Simulation summary

Task: estimate the DFT (PBEsol) result for Ag2CuGeS4 (space group I-4) (at the lattice parameters of Ag2CuSiS4).
Answer: bulk resistivity at room temperature 80.3 micro-ohm cm

Q: What does DFT (PBEsol) give for Mo (space group Im-3m) (+0.8% biaxial strain in the (111) plane)?
A: The bulk resistivity at room temperature is 5.5 micro-ohm cm.
Experimentally, unstrained Mo (bcc, Im-3m) has a resistivity of 5.2 μΩ cm (273 K).

Q: What does DFT (PBEsol) give for PdZn7 (space group Fm-3m)?
A: The bulk resistivity at room temperature is 5.5 micro-ohm cm.

Q: What does DFT (PBEsol) give for NbW (space group Cmmm) (at 10 GPa)?
A: The bulk resistivity at room temperature is 3.8 micro-ohm cm.